formula; case; functional; remark; result
amorphous In-Ga-Zn oxide (In:Ga:Zn = 2:1:2); "Ga atom (bonded to 4 O; to 5 O without the defect; 2.69 Å from the defect) at an O vacancy holding one H (charge -1; as H on metal; the missing O was bonded to 2 In and 2 Zn; nearest metals Zn at 2.0 Å, In at 2.1 Å, In at 2.3 Å, Zn at 2.4 Å and Ga at 2.7 Å)"; r²SCAN; "such values missed their lab check; a learned potential made the glass; it may ionize in a larger cell; metals trap two of the electrons, and in HSE06 such forms are almost never as stable as charge +1"; "C_Q(⁷¹Ga) -25.9 MHz; electric-field-gradient (EFG) asymmetry η 0.53"
In-Ga-Zn oxide (amorphous, 1:4:1 metal atomic ratio); "Ga atom (bonded to 4 O; 3.65 Å from the defect) at interstitial H (charge -1; as H on metal; nearest metals Ga at 1.6 Å, Zn at 2.5 Å, Ga at 2.7 Å, In at 2.9 Å and In at 3.3 Å)"; LAK on r2SCAN geometries; "such values missed their lab check; a learned potential made the glass; usually not the lowest form at this charge; the sign means little, as η is near 1"; C_Q(⁷¹Ga) -7.0 MHz
amorphous In-Ga oxide (In:Ga = 1:1); Ga atom (bonded to 4 O at 1.80 to 1.96 Å), defect-free, quenched sample 3; r²SCAN; "such values missed their lab check; a learned potential made the glass"; "C_Q(⁷¹Ga) 23.4 MHz; electric-field-gradient (EFG) asymmetry η 0.52"
In-Ga-Zn oxide (amorphous, 1:2:1 metal atomic ratio); Ga atom (bonded to 5 O at 1.86 to 2.06 Å), quenched sample no. 1, free of defects; r2SCAN with semicore states; "such values missed their lab check; a learned potential made the glass"; C_Q(⁷¹Ga) -12.3 MHz
amorphous Ga-Zn mixed oxide with a molar Ga-to-Zn ratio of 5:1; Ga atom (bonded to 5 O at 1.84 to 2.08 Å), quenched sample no. 2, free of defects; HSE06 on r2SCAN geometries; "such values missed their lab check; a learned potential made the glass"; C_Q(⁷¹Ga) -25.2 MHz
amorphous In-Ga mixed oxide with a molar In-to-Ga ratio of 1:5; Ga atom (bonded to 4 O at 1.85 to 1.88 Å), quenched sample no. 2, free of defects; HSE06 on r2SCAN geometries; "such values missed their lab check; a learned potential made the glass"; C_Q(⁷¹Ga) 13.4 MHz
In-Ga-Zn oxide (amorphous, 2:2:1 metal atomic ratio); Ga atom (bonded to 4 O at 1.84 to 1.87 Å), quenched sample no. 7, free of defects; HSE06 on r2SCAN geometries; "such values missed their lab check; a learned potential made the glass"; C_Q(⁷¹Ga) -12.3 MHz
amorphous In-Ga mixed oxide with a molar In-to-Ga ratio of 3:1; Ga atom (bonded to 4 O at 1.80 to 1.92 Å) (the lower in coupling of 2 such), quenched sample no. 3, free of defects; r2SCAN with semicore states; "such values missed their lab check; a learned potential made the glass"; C_Q(⁷¹Ga) -27.2 MHz
amorphous In-Ga-Zn oxide (In:Ga:Zn = 2:1:3); "Ga atom (bonded to 5 O; 3.00 Å from the defect) at interstitial H (charge -1; as a hydroxyl; nearest metals Zn at 2.4 Å, Ga at 2.5 Å, In at 2.7 Å, In at 2.7 Å and In at 2.7 Å)"; HSE06 on r2SCAN geometries; "such values missed their lab check; a learned potential made the glass; metals trap two of the electrons, and in HSE06 such forms are almost never as stable as charge +1; includes a lasting rearrangement of the glass"; C_Q(⁷¹Ga) -16.0 MHz
In-Ga-Zn oxide (amorphous, 2:1:1 metal atomic ratio); "Ga atom (bonded to 4 O; 3.49 Å from the defect) at an O vacancy holding two H (charge 0; as two H on metals; the missing O was bonded to 4 In; nearest metals In at 1.9 Å, In at 2.4 Å, In at 2.6 Å, In at 3.5 Å and In at 3.6 Å)"; HSE06 on r2SCAN geometries; "such values missed their lab check; a learned potential made the glass; includes a lasting rearrangement of the glass"; C_Q(⁷¹Ga) -13.1 MHz
In-Ga-Zn oxide (amorphous, 4:2:3 metal atomic ratio); "Ga atom (bonded to 4 O; 3.59 Å from the defect) at interstitial H (charge +1; as a hydroxyl; nearest metals Zn at 2.4 Å, In at 2.4 Å, In at 2.7 Å, In at 2.8 Å and In at 3.0 Å)"; LAK on r2SCAN geometries; "such values missed their lab check; a learned potential made the glass"; C_Q(⁷¹Ga) -9.2 MHz
InGaZnO4 (amorphous); "Ga atom (with a share of the trapped electrons; neighbours O at 1.89, 1.90 and 1.95 Å; nearest metal Zn at 2.50 Å; 1.47 Å from the defect) at an O vacancy (charge 0; the missing O was bonded to 1 Ga and 2 Zn; nearest metals Ga at 1.5 Å, Zn at 1.5 Å, Zn at 2.2 Å, Ga at 3.2 Å and Ga at 3.6 Å)"; r²SCAN; "such values missed their lab check; a learned potential made the glass"; "C_Q(⁷¹Ga) -18.7 MHz; electric-field-gradient (EFG) asymmetry η 0.46"
amorphous Ga-Zn mixed oxide with a molar Ga-to-Zn ratio of 1:1; "Ga atom (bonded to 4 O; 3.84 Å from the defect) at an O vacancy holding one H (charge +1; as H on metal; the missing O was bonded to 3 Ga; nearest metals Ga at 1.7 Å, Ga at 2.0 Å, Ga at 2.7 Å, Zn at 3.2 Å and Zn at 3.2 Å)"; LAK on r2SCAN geometries; "such values missed their lab check; a learned potential made the glass"; C_Q(⁷¹Ga) 18.8 MHz
amorphous Ga-Zn mixed oxide with a molar Ga-to-Zn ratio of 2:1; "Ga atom (neighbours O at 1.79, 1.84 and 1.90 Å; H at 1.64 Å; nearest metal Ga at 3.00 Å; 1.64 Å from the defect) at an O vacancy holding one H (charge +1; as H on metal; the missing O was bonded to 3 Ga; nearest metals Ga at 1.8 Å, Ga at 2.0 Å, Ga at 2.3 Å, Ga at 3.3 Å and Zn at 3.4 Å)"; LAK on r2SCAN geometries; "such values missed their lab check; a learned potential made the glass"; "C_Q(⁷¹Ga) 20.5 MHz; electric-field-gradient (EFG) asymmetry η 0.36"
In-Ga-Zn oxide (amorphous, 1:3:2 metal atomic ratio); "Ga atom (neighbours O at 1.81, 1.83 and 1.84 Å; H at 1.68 Å; nearest metal Ga at 2.86 Å; 1.68 Å from the defect) at an O vacancy holding two H (charge +2; as one H on metal and a hydroxyl; the missing O was bonded to 2 Ga and 1 Zn; nearest metals Ga at 1.9 Å, Ga at 2.0 Å, Zn at 2.9 Å, Ga at 3.3 Å and Ga at 3.3 Å)"; LAK on r2SCAN geometries; "such values missed their lab check; a learned potential made the glass"; "C_Q(⁷¹Ga) 13.9 MHz; electric-field-gradient (EFG) asymmetry η 0.80"
amorphous Ga2O3; Ga atom (bonded to 5 O at 1.85 to 2.13 Å), defect-free, quenched sample 2; HSE06 on r2SCAN geometries; "such values missed their lab check; a learned potential made the glass"; C_Q(⁷¹Ga) -18.2 MHz
In-Ga-Zn oxide (amorphous, 3:2:1 metal atomic ratio); Ga atom (bonded to 4 O at 1.81 to 1.91 Å), quenched sample no. 1, free of defects; HSE06 on r2SCAN geometries; "such values missed their lab check; a learned potential made the glass"; C_Q(⁷¹Ga) 18.8 MHz
In-Ga-Zn oxide (amorphous, 1:1:2 metal atomic ratio); Ga atom (bonded to 4 O at 1.82 to 1.88 Å), quenched sample no. 5, free of defects; r2SCAN with semicore states; "such values missed their lab check; a learned potential made the glass"; C_Q(⁷¹Ga) -12.5 MHz
amorphous In-Ga-Zn oxide (In:Ga:Zn = 3:1:2); Ga atom (bonded to 4 O at 1.84 to 1.88 Å), defect-free, quenched sample 3; HSE06 on r2SCAN geometries; "such values missed their lab check; a learned potential made the glass"; C_Q(⁷¹Ga) 14.9 MHz
In-Ga-Zn oxide (amorphous, 1:3:6 metal atomic ratio); "Ga atom (bonded to 4 O; 3.10 Å from the defect) at interstitial H (charge +1; as a hydroxyl; nearest metals Ga at 2.4 Å, In at 2.6 Å, In at 2.6 Å, Zn at 2.7 Å and Zn at 2.9 Å)"; r²SCAN; "such values missed their lab check; a learned potential made the glass"; "C_Q(⁷¹Ga) 19.8 MHz; electric-field-gradient (EFG) asymmetry η 0.69"
amorphous In-Ga oxide (In:Ga = 1:2); "Ga atom (bonded to 6 O; 3.50 Å from the defect) at an O vacancy (charge +2; the missing O was bonded to 1 In and 2 Ga; nearest metals Ga at 1.8 Å, Ga at 2.2 Å, In at 2.7 Å, Ga at 3.5 Å and Ga at 3.5 Å)"; r²SCAN; "such values missed their lab check; a learned potential made the glass; includes a lasting rearrangement of the glass"; "C_Q(⁷¹Ga) -23.6 MHz; electric-field-gradient (EFG) asymmetry η 0.09"
In-Ga-Zn oxide (amorphous, 3:1:1 metal atomic ratio); "Ga atom (bonded to 4 O; 2.93 Å from the defect) at an O vacancy holding two H (charge +2; as one H on metal and a hydroxyl; the missing O was bonded to 2 In and 2 Zn; nearest metals In at 2.0 Å, Zn at 2.2 Å, In at 2.4 Å, Zn at 2.7 Å and Zn at 3.1 Å)"; r²SCAN; "such values missed their lab check; a learned potential made the glass"; "C_Q(⁷¹Ga) 22.1 MHz; electric-field-gradient (EFG) asymmetry η 0.80"